DFT results

Within LDA, ZnAg5Nb2S8 (P1) (close pair) (remark: doubtful: a missing or small moment may come from starting with too little spin, or none) is found to have a net spin magnetisation per cell of 0.000 Bohr magnetons and a max. atomic spin moment ms of 0.000 Bohr magnetons.
Within r2SCAN+D4, a neutral gallium vacancy (site 5 of 6) in Ga6InP7 (R3m) (calculated in a cell of 42 atoms) (remark: doubtful: the moment doesn't fit the electron count, so bands are partly filled on this k-mesh) is found to have a net spin magnetisation per cell of 2.111 Bohr magnetons and a max. atomic spin moment ms of 0.325 Bohr magnetons.
Within r²SCAN, a substitutional fluorine dopant in hexagonal diamond silicon (1 of 36 replaced) (remark: doubtful: the moment doesn't fit the electron count, so bands are partly filled on this k-mesh) is found to have a net spin magnetisation per cell of 0.556 Bohr magnetons and a max. atomic spin moment ms of 0.054 Bohr magnetons.
Within DD-RSH-CAM, a neutral gallium vacancy (4-fold site) in zinc gallate (Imma) (calculated in a cell of 28 atoms) is found to have a net spin magnetisation per cell of 3 Bohr magnetons.
Ge substituting for O (site 3 of 3) in Ba5Ta4O15 (P-3m1) (1 in 15) was studied in r2SCAN+rVV10 (remark: doubtful: the moment doesn't fit the electron count, so bands are partly filled on this k-mesh), where its net spin magnetisation per cell equals 1.5 Bohr magnetons and its max. atomic spin moment ms equals 0.445 Bohr magnetons.
Within HISS, a zirconium-on-scandium substitution (site 2 of 2) in GaInScN3 (P3m1) (1 of 6 replaced) (remark: doubtful) is found to have a net spin magnetisation per cell of 0.500 Bohr magnetons and a max. atomic spin moment ms of 0.076 Bohr magnetons.
A cerium-on-lanthanum substitution in NbLaMg2N4 (Pmn21) (1 of 4 replaced) was studied in PBEsol+U, where its net spin magnetisation per cell equals 0.988 Bohr magnetons and its max. atomic spin moment ms equals 0.760 Bohr magnetons.
A sulfur-on-oxygen substitution (next to 2 Mn and 1 W) in WHfMn2O8 (Cmmm) (1 of 16 replaced) was studied in SCAN+rVV10 (remark: not the ground state), where its net spin magnetisation per cell equals 16 Bohr magnetons and its max. atomic spin moment ms equals 3.680 Bohr magnetons.
Within r2SCAN+rVV10, neutral chlorine on the bromine site (site 1 of 2) in ReCl2Br2 (Immm) (calculated in a cell of 30 atoms) is found to have a net spin magnetisation per cell of 0.000 Bohr magnetons and a max. atomic spin moment ms of 1.206 Bohr magnetons.
Sb substituting for Ni in H2NiC2N4 (Pnnm) (1 in 4) was studied in GGA-PBEsol, where its net spin magnetisation per cell equals 5 Bohr magnetons and its max. atomic spin moment ms equals 1.356 Bohr magnetons.
A neutral selenium vacancy in Mo2S2SeTe (P-6m2) (calculated in a cell of 36 atoms) was studied in r2SCAN+D3(BJ), where its net spin magnetisation per cell equals 0.084 Bohr magnetons and its max. atomic spin moment ms equals 0.022 Bohr magnetons.
Within GGA-PBEsol, a sodium-on-silicon substitution in stishovite (silica) (P42/mnm) (6.25% Na doping) (remark: doubtful: the moment doesn't fit the electron count, so bands are partly filled on this k-mesh) is found to have a net spin magnetisation per cell of 1.727 Bohr magnetons and a max. atomic spin moment ms of 0.194 Bohr magnetons.